DFT results

Crystal	Space group	Case	Theory	Remark	Result	experimental value
wurtzite AlSb	-	+1.2% (0001) biaxial strain	DFT (PBE)	doubtful	average electronic part of the relative permittivity 12.02; directionally averaged long-wavelength refractive index 3.467	unstrained AlSb (F-43m): refractive index = 3.1 (at 10000 nm, 300 K, transmission and reflectance); unstrained AlSb (cubic, F-43m): electronic permittivity = 10.2
Ta₃V₇C₆	#189	-	DFT (PBEsol)	-	heat of formation -0.27 eV per atom	-
InGaAlP3	P3m1	+2% biaxial strain in the (0001) plane, other dimensions held	AM05	-	strain energy per atom 9.540 meV per atom; mean in-plane stress σ∥ (positive = tensile) 3.389 GPa	-
Ga₅Al₅C₆As₂	#156	+0.5% (0001) biaxial strain	DFT (PBEsol)	-	calculated Eg 0.00 eV	-
TaWS₂Se₂	#156	(0001) in-plane biaxial strain of +3%, no out-of-plane cell relaxation	DFT (PBE)	-	electronic density of states near the Fermi level (within about 0.2 eV) 0.433 states/eV per atom	-
Hf2N2O	Cmc21	-	DFT (PBE)	-	average volume per atom 20.1 Å³ per atom	-
WN	#12	-	revPBE	doubtful: it includes the strain energy of another functional's geometry	energy relative to the P63mc phase 71.13 meV per atom	-
ScTiTaO₆	#102	constrained to the AlTiTaO₆ lattice	PBEsol+U	-	reciprocal of the direction-averaged inverse hole effective mass 1.861 m0	-
WRu	#227	-	r2SCAN meta-GGA	-	average volume per atom 14.8 Å³ per atom	-
NaBiZr₂O₆	#146	(10-10) in-plane biaxial strain of +2%, no out-of-plane cell relaxation	r2SCAN meta-GGA	-	strain energy per atom 7.970 meV per atom; mean in-plane stress σ∥ (positive = tensile) 4.369 GPa	-
GaAlN₂	#156	sheared by +4.5% between the [0001] and [1-100] axes	GW (G0W0 from PBEsol)	-	calculated Eg 3.81 eV	-
Ni₂InAl₃	#42	-	DFT (PBEsol)	-	average volume per atom 14.8 Å³ per atom	-
GeSi₃	#25	4 GPa	DFT-LDA	doubtful: the gap is so narrow that the bands may be inverted	electron effective mass 0.32 m0	-
Al₇As₆Sb	#119	constrained to the Ga₇As₆Sb lattice	DFT (PBEsol)	-	mean nearest-neighbour distance 2.471 Å; average of the 4 shortest interatomic distances from the Al site 2.481 Å	-
CoPt₂Ni	#156	+1.5% (0001) biaxial strain	DFT (PBEsol)	-	electronic density of states near the Fermi level (within about 0.2 eV) 1.178 states/eV per atom; Fermi-surface average of vF 3.068 10⁵ m/s; spin polarization ratio near the Fermi energy -64.68 %; maximum spin magnetic moment on a single atom 1.942 μ_B; strain energy per atom 8.015 meV per atom; mean in-plane stress σ∥ (positive = tensile) 6.273 GPa	-
InAl₂P₃	#156	6 GPa	HSE06 hybrid DFT	-	calculated smallest direct gap 2.930 eV	-